Calculated properties

| Formula | Space group | Theory | V/N [Å³/atom] |
|---|---|---|---|
| Hg4TeSe3 | P-43m | Stillinger-Weber (force field) | 29.5 |
| TlScSe2 | R-3m, rhombohedral | DFT-PBEsol | 24.9 |